Computed values

FeIrO3 (space group R3c); r²SCAN with spin-orbit coupling; canting angle: 0.04 deg; weak ferromagnetic component of the moment per magnetic ion: 0.026 μB